With r2SCAN, we obtain for Ti6AlC4 (titanium aluminum carbide) [No. 63] a stiffness matrix element C11 of 393 GPa, a stiffness matrix element C12 of 109 GPa, a stiffness matrix element C13 of 103 GPa, a stiffness matrix element C22 of 368 GPa, a stiffness matrix element C23 of 98.1 GPa and a stiffness matrix element C33 of 338 GPa.

Calculations on MoMn2GaN [P4/mmm] with r2SCAN yield an unscreened Drude plasma frequency ħω_p of 2.51 eV, a lowest plasmon excitation energy of 15.24 eV, an absorptance averaged over the solar spectrum in the opaque limit of 46 %, a visible light transmittance of a 10 nm film of 21 % and a mean ε2 over 800–2500 nm (interband only, no Drude term) of 35.

Calculations on Na2BaU2O7 (sodium barium uranium oxide) [No. 139] with r2SCAN+U yield an absolute value of the spin moment μ_S at the U site (SOC included) of 0.81 Bohr magnetons.

With r2SCAN, we obtain for ScMg4Pd5 [P4/mmm] a real dielectric function ε_1(633 nm) of -9.3 and an imaginary relative permittivity (2nk) at 633 nm of 11.

With r2SCAN, we obtain for Ba2CeRhO6 (barium cerium rhodium oxide) [No. 225] a m(Ce) of -0.04 Bohr magnetons, a m(Rh) of 0.53 Bohr magnetons and a m(O) of 0.06 Bohr magnetons.

Calculations on C9H11NO5 [No. 4] with r2SCAN + SOC yield a spin-splitting energy ΔE (VB) of 0.00 meV and a conduction band spin-splitting energy of 0.00 meV.

Calculations on SrMg2MnSe4 (strontium magnesium manganese selenide) [No. 63] with r2SCAN yield a Bader volume averaged over Sr sites of 19.4 Å^3, a Bader volume averaged over Mg sites of 6.5 Å^3, a Bader volume averaged over Mn sites of 13.1 Å^3 and a Bader volume averaged over Se sites of 35.9 Å^3.

With r2SCAN, we obtain for intermetallic CaSn4 [No. 74] a ratio of absorption cross-section to particle volume for a small sphere suspended in water at wavelengths of 400 to 700 nm of 9.8 μm²/μm³ and a ratio of absorption cross-section to particle volume for a small sphere suspended in water at wavelengths of 700 to 1350 nm of 2.2 μm²/μm³.